Computed values

Ba₃(AsO₄)₂(0001) surface in R-3m, terminated by Ba over 3 O, from the bulk band edges
functional: r²SCAN
electron affinity: -0.29 eV

SrCa₈As₆ in R-3, Asᵢ defect
functional: r²SCAN+rVV10 with HSE06 band edges
zero phonon line (electron capture at charge 0): 1.29 eV
relaxation energy (electron capture at charge 0): 0.29 eV
mean phonon energy (electron capture at charge 0): 23 meV
lower bound on the Huang Rhys factor (electron capture at charge 0): 12.9
classical barrier to nonradiative capture (electron capture at charge 0): 0.85 eV
emission peak if radiative (electron capture at charge 0): 1.00 eV

Pd₃Sn₄(100) surface in C2/m, terminated by Sn over Pd
functional: r²SCAN
work function: 4.36 eV

BaMo₀.₂₅W₀.₇₅O₄ in I4₁/a, random solid solution
functional: r²SCAN
volume: 16.8 Å³/atom

HoPdGa(101) surface in Pnma, terminated by HoPd over Ho
functional: r²SCAN
outer atoms move out from slab middle (Ho): -0.16 Å
outer atoms move out from slab middle (Pd): -0.35 Å

AsP₃ in Pm
functional: r²SCAN+rVV10
volume: 17.9 Å³/atom

Mg₂AuAl(0001) surface in P6₃/mmc, terminated by Mg over AuAl
functional: r²SCAN
work function: 2.51 eV

Cs2SnSe2S in C2/m, neutral Cs vacancy, site 4i at 0.3 0 0.18, Cs-rich
functional: r²SCAN+rVV10
formation energy: 4.35 eV

Cu₃Se₂(001) surface in P-42₁m, terminated by Se over Cu
functional: r²SCAN
work function: 5.16 eV

Ba2P2TeO9 in P-1, (001) surface, ending in O over Ba
functional: r²SCAN
outer atoms move out from slab middle (O): -0.15 Å

Zr₅Sn₃S(11-22) surface in P6₃/mcm, terminated by Sn over 2 Zr
functional: r²SCAN
work function: 3.90 eV

Sn₂P₂O₇ in C2/c
functional: r²SCAN+rVV10
layer electron affinity: 1.58 eV
layer thickness between outermost nuclei: 4.56 Å
layer spacing in the crystal: 5.82 Å
shortest contact between layers: 2.93 Å

CaSiTeO₆(11-22) surface in P312, terminated by O over O
functional: r²SCAN
filled surface states above valence top: 1.32 eV
empty surface states below conduction bottom: 0.81 eV
tensile surface stress averaged over directions: 0.6 N/m

RbSbS₂ in P-1, Vac_Rb defect, most favourable growth environment for this defect, position 2i, (x, y, z) = (0.21, 0.89, 0.08)
functional: r²SCAN+rVV10 with HSE06 band edges
formation energy with Fermi level at valence band top (charge +1): 0.18 eV
formation energy with Fermi level at valence band top (charge -1): 1.66 eV

CuPdSbS₃ in P2₁2₁2₁, Sb_Pd defect, in the growth environment that most promotes this defect
functional: r²SCAN with HSE06 band edges
remark: further charges may be stable
formation energy with Fermi level in mid gap: 1.01 eV

monoclinic HfO₂ in P2₁/c, Liᵢ-N_O
functional: PBE0
remark: some electrons of N_O–Li_i(-2) may be the host's own
metastable transition level above valence band (-1/-2): 6.01 eV

CdI2-type NiO₂, Vac_O defect, atomic chemical potentials pinned by the products of host decomposition
functional: r²SCAN+rVV10 with HSE06 band edges
formation energy with Fermi level in mid gap: 2.04 eV

Nb in Im-3m, (100) surface, ending in Nb over Nb
functional: r²SCAN
outer atoms move out from slab middle (Nb): -0.18 Å

HfP2S6 in Fdd2, P vacancy, in the growth that favours it most
functional: r²SCAN+rVV10 with HSE06 band edges
formation energy with Fermi level in mid gap: 2.18 eV

β-Ga₂O₃ in C2/m, C_O defect
functional: HSE06
remark: C_O(+5) may not be converged
transition level above valence band (+5/+4): 0.52 eV
transition level below conduction band (+5/+4): 3.66 eV

Heusler Ni₂MnSb in Fm-3m
functional: r²SCAN
states at Fermi level with spin-orbit coupling: 0.52 per eV per atom

HgGa₄P₄Se in R3m, Si_Ga defect, lattice site 3a (0 0 0.8), growth environment most favourable for its incorporation
functional: r²SCAN with HSE06 band edges
formation energy with Fermi level at valence band top (charge +1): -0.32 eV
formation energy with Fermi level at valence band top (charge 0): 1.30 eV
formation energy with Fermi level at valence band top (charge -1): 3.35 eV

CuMgF₅ in C2/c, neutral Vac_Cu defect, copper-rich environment
functional: r²SCAN
unrelaxed formation energy: 10.00 eV
change of net moment: 1 μB

Cu2BeSiTe4 in I-42m, (001) surface, ending in half a plane of Cu over 2 Te
functional: r²SCAN+rVV10
tensile surface stress averaged over directions: -0.3 N/m